DFT results

Zr3Mn2Ni4 (P-1) by DFT-r2SCAN => density 7.78 g/cm³, energy above competing phases 33 meV/atom, cohesive energy 5.02 eV/atom, states at Fermi level 0.82 per eV per atom
ZnCu₂SiTe₂Se₂ (Fmm2, #42) by r2SCAN+rVV10 => density 5.60 g/cm³, energy above competing phases 46 meV/atom, cohesive energy 3.45 eV/atom
Cu2CdSiS4 (Pmn21) by DFT-r2SCAN => density 4.30 g/cm³, energy above competing phases -17 meV/atom, cohesive energy 3.80 eV/atom; vs measured: density = 4.258 g/cm³ (wurtz-stannite, 300 K, X-ray)
Bi₅SnPt₃ (P31m, #157) by DFT-PBEsol => density 12.86 g/cm³, energy above competing phases 40 meV/atom, states at Fermi level 0.46 per eV per atom
Ca₄P₂O (I4/mmm, #139), nonmagnetic calculation by DFT-r2SCAN => density 2.61 g/cm³, cohesive energy 4.47 eV/atom
BiHgP (P3m1, #156) by r2SCAN+rVV10 => density 9.49 g/cm³, energy above competing phases 136 meV/atom, cohesive energy 2.14 eV/atom, states at Fermi level 0.27 per eV per atom
ZnIrSr₂H (R3m, #160) by rev-vdW-DF2 => density 5.80 g/cm³, states at Fermi level 0.147 per eV per atom
Sr2ZnGe2O7 (P-421m) by DFT-r2SCAN => density 4.67 g/cm³, energy above competing phases -19 meV/atom, cohesive energy 5.12 eV/atom